Computed values

| Formula | Case | Theory | Remark | Result |
|---|---|---|---|---|
| monoclinic HfO$_2$(-111) hydroxylated to 2.3 bridged and 2.3 terminal OH groups/nm² | surface Hf atom (bonded to 6 O, and to O of the adsorbate; 1.8 Å below the adsorbate-free surface's top heavy atom) beside intact adsorbed EtCOOH, at a coverage of 0.76/nm² | PBEsol ΔSCF on r2SCAN+rVV10 geometries | its lab check passed, but had no case like this; its calibration, in a metal, may not carry over; at best metastable, as a reacted form is lower; less sure for a transition metal in a compound | hafnium 4f7/2 ionisation energy referred to the adsorbate-free surface's vacuum level after calibration against a single measured line 21.16 eV |
| F-terminated amorphous SiO$_2$ (4.1 F nm⁻²) | Hf atom (bonded to 4 Cl, and to F of the surface) of intact adsorbed HfCl4, at a coverage of 0.69/nm² | r2SCAN ΔSCF on r2SCAN+rVV10 geometries | its lab check passed, but had no case like this; one small patch, and a learned potential made the glass; the surface is metastable, as it has a lower form; its calibration, in a metal, may not carry over; less sure for a transition metal in a compound | hafnium 4f7/2 ionisation energy referred to the adsorbate-free surface's vacuum level after calibration against a single measured line 23.64 eV |
| a-InGaZnO$_4$ (6.9 OH/nm²) | Hf atom (in Cl3Hf; bonded to 3 Cl, and to 2 O of the surface) of the adsorbed product of the step O-H* + HfCl4 → O-HfCl3* + HCl, at a coverage of 0.86/nm² | PBEsol ΔSCF on r2SCAN+rVV10 geometries | its lab check passed, but had no case like this; one small patch, and a learned potential made the glass; the surface is metastable, as it has a lower form; its calibration, in a metal, may not carry over; the product may have lower forms; less sure for a transition metal in a compound | hafnium 4f7/2 ionisation energy referred to the adsorbate-free surface's vacuum level after calibration against a single measured line 21.56 eV |
| hydroxylated (0001) surface of α-Al$_2$O$_3$ with a bridging OH density of 15.3 nm⁻² | Hf atom (bonded to 4 Br, and to 3 O of the surface) of intact adsorbed HfBr4, at a coverage of 0.73/nm² | HSE06 ΔSCF on r2SCAN+rVV10 geometries | its lab check passed, but had no case like this; its calibration, in a metal, may not carry over; less sure for a transition metal in a compound | hafnium 4f7/2 ionisation energy referred to the adsorbate-free surface's vacuum level after calibration against a single measured line 21.31 eV |
| Si$_3$N$_4$(0001) (β phase, NH$_2$: 6.0 nm⁻², NH: 6.0 nm⁻²) | Hf atom (bonded to 4 F, and to N of the surface) of intact adsorbed HfF4, at a coverage of 0.67/nm² | PBEsol ΔSCF on r2SCAN+rVV10 geometries | its lab check passed, but had no case like this; its calibration, in a metal, may not carry over; less sure, as electrons probably drifted into a level that the hole pulls down; less sure for a transition metal in a compound | hafnium 4f7/2 ionisation energy referred to the adsorbate-free surface's vacuum level after calibration against a single measured line 21.21 eV |
| uncovered (111) face of rhodium | Hf atom (in Cl3Hf; bonded to 3 Cl, and to 3 Rh of the surface) of the adsorbed product of the step HfCl4 → HfCl3* + Cl*, at a coverage of 1.01/nm² | r2SCAN ΔSCF on r2SCAN+rVV10 geometries | its lab check passed, but had no case like this; its calibration, in a metal, may not carry over; the product may have lower forms; less sure for a transition metal in a compound | Hf 4f7/2 binding energy (referenced to the Fermi level, calibrated to one measured line) 15.58 eV |
| AlN(0001), with OH on three in four of the top Al atoms and H2O on the rest | Hf atom (in Cl3Hf; bonded to 3 Cl, and to 3 O of the surface) of reacted HfCl4 (split into Cl3Hf (on O) and Cl (with no bond to the surface)), coverage 1.00 per nm² | r2SCAN ΔSCF on r2SCAN+rVV10 geometries | its lab check passed, but had no case like this; the slab has an unscreened polarization field; the surface is metastable, as it has a lower form; the slab's own field lowers the top's lines by roughly 0.55 eV against the substrate's; its calibration, in a metal, may not carry over; other products may be lower; less sure for a transition metal in a compound | hafnium 4f7/2 ionisation energy referred to the adsorbate-free surface's vacuum level after calibration against a single measured line 21.96 eV |
| GaAs(110) surface with every topmost Ga capped by one OH and every topmost As by one H | Hf atom (in C6H18HfN3; bonded to 3 N, and to O of the surface) of the adsorbed product of the step O-H* + Hf(NMe2)4 → O-Hf(NMe2)3* + HNMe2, at a coverage of 0.74/nm² | PBEsol ΔSCF on r2SCAN+rVV10 geometries | its lab check passed, but had no case like this; the surface is metastable, as it has a lower form; its calibration, in a metal, may not carry over; the product may have lower forms; less sure for a transition metal in a compound | hafnium 4f7/2 ionisation energy referred to the adsorbate-free surface's vacuum level after calibration against a single measured line 19.59 eV |
| uncovered (111) face of iridium | Hf atom (bonded to 3 N and 5 C) of intact adsorbed HfCp(NMe2)3, at a coverage of 0.98/nm² | r2SCAN ΔSCF on r2SCAN+rVV10 geometries | its lab check passed, but had no case like this; its calibration, in a metal, may not carry over; less sure for a transition metal in a compound | Hf 4f7/2 binding energy (referenced to the Fermi level, calibrated to one measured line) 15.99 eV |
| OH/4H-SiC(0001) (1 OH on every top-layer Si) | Hf atom (in C6H18HfN3; bonded to 3 N, and to 3 O of the surface) of the adsorbed product of the step O-H* + Hf(NMe2)4 → O-Hf(NMe2)3* + HNMe2, at a coverage of 1.02/nm² | r2SCAN ΔSCF on r2SCAN+rVV10 geometries | its lab check passed, but had no case like this; an idealized termination; its calibration, in a metal, may not carry over; the product may have lower forms; less sure for a transition metal in a compound | hafnium 4f7/2 ionisation energy referred to the adsorbate-free surface's vacuum level after calibration against a single measured line 20.37 eV |
| TiN(111) with a mixed O/OH termination (O:OH = 2:1) filling all sites of the next N layer | Hf atom (in Cl3Hf; bonded to 3 Cl, and to 3 O of the surface) of the adsorbed product of the step O-H* + HfCl4 → O-HfCl3* + HCl, at a coverage of 1.08/nm² | RPBE ΔSCF on r2SCAN+rVV10 geometries | its lab check passed, but had no case like this; an idealized termination; its calibration, in a metal, may not carry over; the product may have lower forms; less sure for a transition metal in a compound | Hf 4f7/2 binding energy (referenced to the Fermi level, calibrated to one measured line) 16.55 eV |
| F–Si(111) (one Si–F bond per top-layer atom) | Hf atom (in Cl3Hf; bonded to 3 Cl, and to 2 F of the surface) of reacted HfCl4 (split into Cl3FHf (with F from the slab, on F) and Cl (on Si)), at a coverage of 0.87/nm² | HSE06 ΔSCF on r2SCAN+rVV10 geometries | its lab check passed, but had no case like this; an idealized termination; its calibration, in a metal, may not carry over; other products may be lower; less sure for a transition metal in a compound | hafnium 4f7/2 ionisation energy referred to the adsorbate-free surface's vacuum level after calibration against a single measured line 23.69 eV |
| clean NiAl(110) surface | Hf atom (bonded to 4 N, and to Ni of the surface) of intact adsorbed Hf(NMe2)4, at a coverage of 1.08/nm² | RPBE ΔSCF on r2SCAN+rVV10 geometries | its lab check passed, but had no case like this; its calibration, in a metal, may not carry over; less sure for a transition metal in a compound | Hf 4f7/2 binding energy (referenced to the Fermi level, calibrated to one measured line) 15.43 eV |